First-principles data

Fe9Co4Si3 (Fm-3m) by r2SCAN => volume 11.1 Å³/atom
GdAlBr (P-3m1) by r²SCAN+rVV10 => density 5.33 g/cm³, energy above competing phases 76 meV/atom, cohesive energy 4.37 eV/atom, states at Fermi level 0.32 per eV per atom
LaFe2Si3 (Cmcm) by r2SCAN => volume 15.3 Å³/atom
Na3AgFe2O6 (P-3m1) by r²SCAN+U (remark: the magnetic order is undecided) => largest atomic moment 4.04 μB, magnetisation 0.18 T, lead of parallel spins over the best other order -1 meV per magnetic atom